Calculated properties

Crystal	Case	Theory	Ru-N distance (breaking bond) [Å]	Ru-N Mayer bond order (breaking bond)	Si-I distance (breaking bond) [Å]	Si-I Mayer bond order (breaking bond)	Ru-I distance (forming bond) [Å]	Ru-I Mayer bond order (forming bond)
the transition state of the gas-phase ligand exchange Ru(Me-amd)2(CO)2 + SiH2I2 → Ru(Me-amd)I(CO)2 + SiH2IN(C(CH3)(NCH3))(CH3)	singlet path; Me-amd: N,N'-dimethylacetamidinate	ωB97X-D3(BJ)	2.16	0.34	2.76	0.68	3.41	0.17